Calculated properties

1. LaRuIrB2 [I-4m2], lattice fixed to that of LaRuCoB2: DFT-r2SCAN electron-phonon resistivity at 300 K 24.0 μΩ·cm
2. Sc2ZrO [P63/mmc]: DFT-PBEsol electron-phonon resistivity at 300 K 72.2 μΩ·cm
3. HfNb3N4 [Pmm2]: DFT-PBEsol electron-phonon resistivity at 300 K 29.6 μΩ·cm
4. ZnV4GaC2 [P-6m2], on the lattice of MgV4GaC2: DFT-r2SCAN electron-phonon resistivity at 300 K 52.8 μΩ·cm
5. TaW2Mo2 [I4/mmm]: DFT-PBEsol electron-phonon resistivity at 300 K 4.6 μΩ·cm
6. TiMo2NbC2 [Pm]: DFT-PBEsol electron-phonon resistivity at 300 K 24.6 μΩ·cm
7. TaOs3 [Pm-3m]: DFT-PBEsol electron-phonon resistivity at 300 K 15.8 μΩ·cm
8. MgScPtRh [F-43m]: DFT-r2SCAN electron-phonon resistivity at 300 K 8.4 μΩ·cm
9. Ru2PtNi [Cmmm], +2.4% isotropic strain within the (100) plane: DFT-r2SCAN electron-phonon resistivity at 300 K 17.3 μΩ·cm
10. V2Al3 [C2/m]: DFT-r2SCAN electron-phonon resistivity at 300 K 16.2 μΩ·cm
11. IrCuAl2 [Fm-3m]: DFT-PBEsol electron-phonon resistivity at 300 K 13.1 μΩ·cm
12. Nb3Pd [Cmmm]: DFT-r2SCAN electron-phonon resistivity at 300 K 19.3 μΩ·cm
13. LaZnInGa2 [Imm2]: DFT-PBEsol electron-phonon resistivity at 300 K 22.6 μΩ·cm
14. NbVInC [P-3m1]: DFT-r2SCAN electron-phonon resistivity at 300 K 54.7 μΩ·cm
15. HfTiMoNi [P4mm]: DFT-PBEsol electron-phonon resistivity at 300 K 26.1 μΩ·cm
16. Mo6SiAs [Pm-3]: DFT-PBEsol electron-phonon resistivity at 300 K 14.9 μΩ·cm
17. TiWN [P31m]: DFT-r2SCAN electron-phonon resistivity at 300 K 41.6 μΩ·cm
18. Ru2Rh [I4/mmm]: DFT-r2SCAN electron-phonon resistivity at 300 K 8.5 μΩ·cm
19. ordered Zr1.5Ti0.5InC [P3m1]: DFT-r2SCAN electron-phonon resistivity at 300 K 15.2 μΩ·cm
20. MgSc3Ru2 [P4/mmm]: DFT-PBEsol electron-phonon resistivity at 300 K 12.5 μΩ·cm
21. TaHfMoRh [P4mm], on the lattice of TaNbMoRh: DFT-r2SCAN electron-phonon resistivity at 300 K 16.0 μΩ·cm
22. LaCuNiGe2 [I-4m2]: DFT-PBEsol electron-phonon resistivity at 300 K 16.0 μΩ·cm
23. IrCu3 [Pmm2]: DFT-r2SCAN electron-phonon resistivity at 300 K 12.0 μΩ·cm
24. CaIrGa3 [I4mm]: DFT-r2SCAN electron-phonon resistivity at 300 K 26.1 μΩ·cm
25. Y2ScAg3 [P4/mmm]: DFT-r2SCAN electron-phonon resistivity at 300 K 21.1 μΩ·cm
26. Ti3NbSi2 [Cmmm]: DFT-r2SCAN electron-phonon resistivity at 300 K 47.8 μΩ·cm
27. BaAl2AgSi [I4mm]: DFT-r2SCAN electron-phonon resistivity at 300 K 23.6 μΩ·cm
28. BaMgAl3 [I-4m2], lattice fixed to that of BaMgGa3: DFT-r2SCAN electron-phonon resistivity at 300 K 20.2 μΩ·cm
29. AuBe5-type ZrCu5: DFT-r2SCAN electron-phonon resistivity at 300 K 33.9 μΩ·cm
30. LaRhZnGe2 [I-4m2]: DFT-r2SCAN electron-phonon resistivity at 300 K 56.2 μΩ·cm
31. Cu2GaAl3 [P-4m2]: DFT-PBEsol electron-phonon resistivity at 300 K 4.6 μΩ·cm
32. SrMgSi4 [P6/mmm]: DFT-r2SCAN electron-phonon resistivity at 300 K 26.3 μΩ·cm